Calculated properties

PBEsol run on zinc-blende GaAs [F-43m], interstitial Mn, charge +2, 5 unpaired electrons finished: radial distance R of the 4 nearest As atoms from Mn = 2.51 Å, k_stretch(Mn–As) for the 4 nearest As atoms = 3.9 eV/Å², radial distance R of the 6 nearest Ga atoms from Mn = 2.92 Å, k_stretch(Mn–Ga) for the 6 nearest Ga atoms = 1.2 eV/Å²